We ran rev-vdW-DF2 on the band of the skeletal bend at C bonded to three C and Hf (mixed with the skeletal bend at CH bonded to two C and Hf; 2 modes per cell) at the reacting site after the step O-H* + Hf(MeCp)2Me(OMe) → O-Hf(MeCp)2Me* + MeOH on α-cristobalite SiO2(101) with 4.9 single silanols per nm² (1.6 nm² cell) (remark: not checked against measurements; the product may have lower forms) and found that its surface-normal component of the infrared intensity per cell is 2.4 km/mol.